First-principles data

Task: estimate the MACE-MPA-0 (machine-learned potential) result for HfO<sub>6</sub>TaZr (I4mm, no. 107).
Answer: volume 11 A^3/atom

Task: estimate the PBEsol+DMFT result for B<sub>4</sub>Mn<sub>3</sub> (Immm, no. 71).
Answer: maximum long-time d-shell magnetic moment in the paramagnetic phase 1.191 μ_B, largest equal-time local magnetic moment of any d shell 2.181 μ_B and mass enhancement m*/m 3.004

Task: estimate the DFT-r2SCAN result for BCuSSe (Cc, no. 9) (at p = 4 GPa).
Answer: electron band mass 0.42 m_e

Task: estimate the DFT-r2SCAN result for HfGe2SiO8 (Immm).
Answer: volume 10 A^3/atom